First-principles data

Rb2MoO2S2 in C2/c
functional: HSE06 hybrid DFT
minimum atomic pair distance r_min: 1.732 angstrom

Tb2Fe2CSi2 in C2/m
functional: DFT (PBEsol)
minimum atomic pair distance r_min: 1.765 angstrom

SrAgO2 in C2/m
functional: r2SCAN meta-GGA
minimum atomic pair distance r_min: 2.052 angstrom

GaAlSSe2 in Cc
functional: HSE06 hybrid DFT
minimum atomic pair distance r_min: 2.192 angstrom

NaPSe3 in C2/m
functional: HSE06 hybrid DFT
minimum atomic pair distance r_min: 2.133 angstrom

Pt2AgB in P21/m
functional: r2SCAN meta-GGA
minimum atomic pair distance r_min: 2.177 angstrom

HfTi4MoN6 in C2/m
functional: r2SCAN meta-GGA
minimum atomic pair distance r_min: 2.063 angstrom

KRuO3 in P21/c
functional: HSE06 hybrid DFT
minimum atomic pair distance r_min: 1.713 angstrom